Calculated properties

Hf9N10 (P-1) was studied in r²SCAN, where its net magnetic moment μ equals 0.0 μB/atom.

Within r²SCAN, Pd₅PtSnSi₂ (P2₁2₁2₁) is found to have a net magnetic moment μ of 0.0 μB/atom.

Within r2SCAN+rVV10, CsMgH₃ (Pmmn) is found to have a net magnetic moment μ of 0.0 μB/atom.

Within rev-vdW-DF2, Ge₃As₂Te₆ (Cm) is found to have a net magnetic moment μ of 0.0 μB/atom.

Pd₂AgHg (Amm2) was studied in r²SCAN, where its net magnetic moment μ equals 0.0 μB/atom.

Within r2SCANh, ScAl₃C₃ (P6₃/mmc) is found to have a net magnetic moment μ of 0.0 μB/atom.

K2Na3In4I9 (I4/mmm) was studied in r2SCAN+rVV10, where its net magnetic moment μ equals 0.0 μB/atom.

Within r²SCAN, CsLaAu₂Sb₂ (P6₃/mmc) is found to have a net magnetic moment μ of 0.0 μB/atom.

Within r²SCAN, GdLu7Mo12O48 (P1) (remark: the magnetic order is undecided) is found to have a net magnetic moment μ of 0.1 μB/atom.

LiTl₁₁Pa₄F₃₂ (Imm2) was studied in PBE0, where its net magnetic moment μ equals 0.0 μB/atom.

Within HSE06+D3, LiHgCdInS₄ (P2/m) is found to have a net magnetic moment μ of 0.0 μB/atom.

Co₂Ga₃ (P-3m1) was studied in r²SCAN (remark: the magnetic order is undecided), where its net magnetic moment μ equals 0.3 μB/atom.

Within r2SCAN+rVV10, Li₂SnTeO₆ (Pnn2) is found to have a net magnetic moment μ of 0.0 μB/atom.

Within r2SCAN0, takedaite (tricalcium diborate) is found to have a net magnetic moment μ of 0.0 μB/atom.

Nb5Ga2C4 (P63/mmc) was studied in r²SCAN, where its net magnetic moment μ equals 0.0 μB/atom.

scandium(III) telluride (R-3m) was studied in r2SCAN+D4, where its net magnetic moment μ equals 0.0 μB/atom.

Within r²SCAN, Ba24AgIn16P31 (P1) is found to have a net magnetic moment μ of 0.0 μB/atom.

SrSi₄O₉ (P-6c2) was studied in r²SCAN, where its net magnetic moment μ equals 0.0 μB/atom.

Au₃IrSb₄P₈F₄₈ (P-1) was studied in HSE06+D3, where its net magnetic moment μ equals 0.0 μB/atom.

Within r²SCAN, zinc(II) sulfide (P6₄22) is found to have a net magnetic moment μ of 0.0 μB/atom.

Ga₃₂As₇P₂₄Cl (P-43m) was studied in r²SCAN, where its net magnetic moment μ equals 0.0 μB/atom.

Ag15Ge2P15N32 (I-4) was studied in HSE, where its net magnetic moment μ equals 0.0 μB/atom.

Within r²SCAN, Sc₂Nb₅Ga₃Al₂₀ (Cmmm) is found to have a net magnetic moment μ of 0.0 μB/atom.

Within r2SCAN+rVV10, NbIn₃₂Sn₁₆Te₁₅ (P-4) is found to have a net magnetic moment μ of 0.0 μB/atom.